{"formula": "amorphous InGaZnO₄ with a low mass density of 4.75 g cm⁻³", "case": "In atom (with a share of the trapped electrons; neighbours O at 2.11, 2.15, 2.20 and 2.24 Å; nearest metal Ga at 2.88 Å; 1.74 Å from the defect) at an O vacancy (charge 0; the missing O was bonded to 2 In and 1 Ga; nearest metals Ga at 1.4 Å, In at 1.7 Å, In at 2.3 Å, Ga at 3.3 Å and Zn at 3.8 Å)", "xc": "LAK on r²SCAN geometries", "remark": "such values missed their lab check, which had only other elements; a learned potential made the glass; the sign means little, as η is near 1", "quadrupole coupling constant C_Q of ¹¹⁵In [MHz]": 127, "asymmetry parameter η of the electric field gradient tensor": 0.97}